Calculated properties

According to optB88-vdW//rev-vdW-DF2, Ru(CH3)* + O* → Ru(CH2)* + OH* on Ru(0001) (remark: the same calculation in rev-vdW-DF2 missed its lab check) has an activation energy relative to the separately adsorbed reactants of 1.52 eV.

According to rev-vdW-DF2, the ALD surface step SiH4* + Cl* → SiH3* + HCl* on Mo(110) with 8.9 nm⁻² of preadsorbed Cl (periodic surface cell of 1.12 square nanometres) (remark: this method missed its lab check on clean surfaces' barriers; an adsorbed state may be short-lived; it may split as it lands; a lower path, on which other bonds change too, may exist; only an estimate, as no saddle converged) has an activation energy relative to the separately adsorbed reactants of 1.88 eV.

At the RPBE//rev-vdW-DF2 level, C2H5* + O* → CH3CH* + OH* on Ir(111) shows an activation energy relative to the separately adsorbed reactants of 1.23 eV.

According to RPBE//rev-vdW-DF2, the reaction Rh(EtCp)(cod)* + O* → Rh(cyclo[CCH2CH2CHCHCH2CH2CH])(EtCp)* + OH* on Rh(211) (cod: 1,5-cyclooctadiene) (remark: the barrier may be far too high, as the path may not begin at the reactant's lowest pose) has an activation energy relative to the separately adsorbed reactants of 1.15 eV.

At the RPBE//rev-vdW-DF2 level, the reaction Co(tmeda)Cl2* + Al(C2H5)2* → Co(tmeda)Cl* + Al(C2H5)2Cl* on Al/Co-terminated CoAl(110) (tmeda: tetramethylethylenediamine) (remark: may include the slab's own magnetism; only an estimate, as no saddle converged) shows an activation energy relative to the separately adsorbed reactants of 0.91 eV.